First-principles data

| compound | space group | case | functional | remark | result |
|---|---|---|---|---|---|
| K<sub>3</sub>I<sub>2</sub>Br | P-3m1 | (10-12) surface | r²SCAN | - | ionization energy 5.88 eV |
| Re<sub>2</sub>VO<sub>9</sub> | P4/ncc | (001) surface | r2SCAN+rVV10 | - | ionization energy 6.83 eV |
| ScCs<sub>3</sub>F<sub>6</sub> | P2<sub>1</sub>/c | no spin | r2SCAN+rVV10 | - | formation energy -3.60 eV per atom |
| PtLa<sub>2</sub>Na<sub>2</sub>O<sub>6</sub> | C2 | - | the RPA on the bulk modulus (on PBEsol's orbitals) | - | bulk modulus by the RPA 118.1 GPa |
| TlCr3S5 | C2/m | - | r²SCAN | - | shear modulus 36 GPa; Young's modulus 88 GPa |
| Ga<sub>2</sub>Os | Fddd | (111) surface | r²SCAN | - | surface energy 1.74 J/m² |
| V<sub>4</sub>Ti<sub>2</sub>O<sub>9</sub> | P-3c1 | - | HSE06 | - | theoretical band gap 1.77 eV |
| BaNaAs | P-62m | (11-21) surface | r²SCAN | may be polar | surface energy 0.59 J/m² |
| Cr<sub>3</sub>In<sub>2</sub>O<sub>8</sub> | C2/m | - | HSE06 | - | formation energy -1.95 eV per atom |
| SnGa<sub>4</sub>Sb<sub>2</sub>Se | I-42m | - | optB86b-vdW | - | density 5.26 g/cm³; energy above competing phases 43 meV/atom |
| PbTe<sub>2</sub> | I4/mcm | (213) surface | r2SCAN+rVV10 | - | work function 4.90 eV |
| Zn<sub>2</sub>MgTe<sub>3</sub> | Cc | gap: HSE06, wavelength: 365, thickness: 500 | r2SCAN with independent particles and HSE06's gap | - | spread of the onset of absorption between polarisations 0.02 eV; absorption coefficient at 365 nm 11.24 per μm; limiting solar efficiency of a film 500 nm thick 11.8 %; electronic permittivity by independent particles 6.55 |
| wolframite-type WNiO<sub>4</sub> | - | - | PBEsol+DMFT at 600 K | - | magnetic ions' share of the states at the poorer edge of that gap 4 % |
| Ga<sub>2</sub>CuLi<sub>6</sub> | R-3m | (21-31) surface | r²SCAN | - | surface energy 0.74 J/m² |
| PbLiCl<sub>3</sub> | Pnma | - | HSE06 | - | theoretical least direct gap 4.78 eV; theoretical band gap with spin-orbit coupling 4.11 eV |
| PdNi<sub>2</sub>Sc<sub>6</sub> | Immm | - | r²SCAN | - | density 4.73 g/cm³; energy above competing phases 21 meV/atom; cohesive energy 4.59 eV/atom; states at Fermi level 0.90 per eV per atom |